Calculated properties

Formula & Functional & Remark & E$_{segr}$ vs the solute in its ground-state site in bulk Mo (<0 = bound) [eV] \\
\hline
H diffusion along the Σ11 (113)[1-10] symmetric tilt grain boundary in bcc Mo & PBEsol & the same calculation in r2SCAN missed its lab check & -1.00 \\